Simulation summary

[r2SCAN ΔSCF on HSE06 geometries] layer of (001)-oriented m-HfO2 with an amorphous SiO2 underlayer, Hf atom (bonded to 6 O at 2.01 to 2.23 Å; 2.2 Å from the defect's centre; 4.0 Å into the monoclinic HfO2 from the interface) at an O vacancy (charge 0; 2.5 Å into the monoclinic HfO2 from the interface) in a stack (remark: atoms' shifts narrowly missed their lab check; one small model of the interface; the frozen core made Hf's shifts 21% too large in test molecules): core-level Hf 4f binding-energy shift (relative to the mean line inside the monoclinic HfO2 without the defect) = -0.65 eV
[r2SCAN ΔSCF] monoclinic HfO2 (space group P21/c), Tc on Hf's site, charge +3, atom: Hf with 7 O at 2.03 to 2.32 Å, 4.0 Å from the defect (remark: such values missed their lab check, which had only other elements; the frozen core may make Hf's shifts 10 to 20% too large): core-level Hf 4f binding-energy shift (relative to the perfect crystal) = 0.77 eV, initial-state part of the Hf 4f shift (relative to the perfect crystal) = 0.79 eV, final-state (screening) part of the Hf 4f shift (relative to the perfect crystal) = -0.02 eV
[r2SCAN ΔSCF on HSE06 geometries] orthorhombic Hf0.5Zr0.5O2(100) on amorphous SiO2, Hf atom (bonded to 6 O at 1.92 to 2.62 Å; 2.4 Å from the defect's centre; 1.3 Å into the orthorhombic Hf0.5Zr0.5O2 from the interface) at an O vacancy (charge -2; 3.0 Å into the orthorhombic Hf0.5Zr0.5O2 from the interface) in a stack (remark: atoms' shifts narrowly missed their lab check; one small model of the interface; the alloy is an ordered stand-in; the frozen core made Hf's shifts 21% too large in test molecules): core-level Hf 4f binding-energy shift (relative to the mean line inside the orthorhombic Hf0.5Zr0.5O2 without the defect) = -1.54 eV